Computed values

At the DFT (PBE) level, ordered AlSe0.5S0.5 [No. 31] shows a hole effective mass (harmonic mean over directions) of 1.032 m_0.
At the LAK level, tetrabromogermane (GeBr4) [No. 215] shows a hole effective mass (harmonic mean over directions) of 2.470 m_0.
According to DFT (PBEsol), elpasolite InKRb2F6 has a hole effective mass (harmonic mean over directions) of 2.105 m_0.
According to PBE+D3(BJ), ordered Rb0.5Li0.5F [No. 15] (remark: doubtful) has a hole effective mass (harmonic mean over directions) of 6.258 m_0.
According to GFN1-xTB (tight binding), MoWS2Se2 [No. 187] (remark: doubtful: it relaxed to a cell whose proportions differ from the given one's by over 8%) has a hole effective mass (harmonic mean over directions) of 1.087 m_0, a Hill-averaged shear modulus G_H of 33.02 GPa, a Hill-averaged Young's modulus of 82.66 GPa, a C11 of 166.0 GPa and a C12 of 30.75 GPa.
At the DFT (PBE) level, ordered Hf0.5Ti0.5O2 [No. 47] (uniaxial strain ∥ [010]: -0.75%) shows a hole effective mass (harmonic mean over directions) of 2.250 m_0, an E_strain of 0.884 meV per atom and a uniaxial stress (tension positive) of -2.929 GPa.
At the DFT (PBEsol) level, Ge2SiN4 [I-42d] (remark: doubtful) shows a hole effective mass (harmonic mean over directions) of 1.421 m_0.
At the PBE+D3(BJ) level, YKF2I2 [No. 160] shows a hole effective mass (harmonic mean over directions) of 0.786 m_0, a Hill-averaged shear modulus G_H of 7.41 GPa, a Hill-averaged Young's modulus of 20.06 GPa, a C11 of 35.07 GPa and a C12 of 22.92 GPa.
According to r2SCAN meta-GGA, KH2PO3Te [No. 8] (remark: doubtful) has a hole effective mass (harmonic mean over directions) of 1.735 m_0.
According to GFN1-xTB (tight binding), beta-trisilicon tetranitride has a hole effective mass (harmonic mean over directions) of 1.674 m_0.
At the DFT (PBEsol) level, InSc3Y4N8 [No. 10] (uniaxial strain ∥ [001]: +2%) shows a hole effective mass (harmonic mean over directions) of 0.426 m_0, an E_strain of 5.076 meV per atom and a uniaxial stress (tension positive) of 6.496 GPa.
At the rev-vdW-DF2 level, ordered Ge0.25Si0.75O2 [No. 115] (remark: doubtful) shows a hole effective mass (harmonic mean over directions) of 1.760 m_0.
According to DFT (PBEsol), TiSiC2 [P3m1] (-1.5% biaxial strain in the (0001) plane) has a hole effective mass (harmonic mean over directions) of 0.704 m_0, an E_strain of 6.665 meV per atom and an avg. in-plane stress (+ = tension) of -6.233 GPa.
According to DFT (PBE), a sheet of Hf2TiSnS8 (+1.5% uniaxial strain in its plane, at right angles to a shortest lattice vector) has a hole effective mass (harmonic mean over directions) of 0.328 m_0.
At the GLLB-SC level, Pt2Ti2GeSi [No. 160] shows a hole effective mass (harmonic mean over directions) of 0.673 m_0.
According to DFT (PBEsol), GaAgSSe [No. 24] has a hole effective mass (harmonic mean over directions) of 0.215 m_0.